Computed values

With r2SCAN, we obtain for Ag4Ba7Pd [Cm] a formation energy from the elements of -0.23 eV/atom.
Calculations on C3H8Cl5N2NaO2Os [P-1] with r²SCAN+rVV10 yield a formation energy from the elements of -0.68 eV/atom.
Calculations on As2Be2Sr [P-3m1] with r2SCAN yield a formation energy from the elements of -0.72 eV/atom.
With r²SCAN+rVV10, we obtain for Cl6MgRbRu [P312] a formation energy from the elements of -1.61 eV/atom.
With r²SCAN+rVV10, we obtain for Cl4Os [Cmmm] a formation energy from the elements of -0.68 eV/atom. Experimentally, Cl4Os (phase not stated) has a formation enthalpy of -254.8 kJ/mol, or -0.5282 eV/atom (298 K).
With r²SCAN+rVV10, we obtain for AgHfRbTe3 [P21/m] a formation energy from the elements of -0.91 eV/atom.
Calculations on FrMg4Bi2Sb [P4/mmm] with r²SCAN+rVV10 yield a formation energy from the elements of -0.54 eV/atom.
Calculations on AuIn3La6 [Pnnm] with r2SCAN yield a formation energy from the elements of -0.53 eV/atom.
Calculations on FePt6Rh2 [P42/mnm] with r2SCAN yield a formation energy from the elements of -0.16 eV/atom.
With r2SCAN, we obtain for BaCaO6Sn2 [Pmc21] a formation energy from the elements of -2.43 eV/atom.
With r2SCAN, we obtain for CuMo3O10·H2O [Pnma] a formation energy from the elements of -1.71 eV/atom.
Calculations on Fe14AlGe [Cmmm] with r2SCAN yield a formation energy from the elements of -0.05 eV/atom.
Calculations on Ge4Ni4Sc2Y [Immm] with r2SCAN yield a formation energy from the elements of -0.79 eV/atom.
Calculations on AlAuCu2 [Pmmn] with r2SCAN yield a formation energy from the elements of -0.25 eV/atom.
Calculations on La2Ni5Zn5 [Pmmm] with r2SCAN yield a formation energy from the elements of -0.34 eV/atom.
Calculations on LaMg2Zn2Sn2 [R-3m] with r2SCAN yield a formation energy from the elements of -0.34 eV/atom.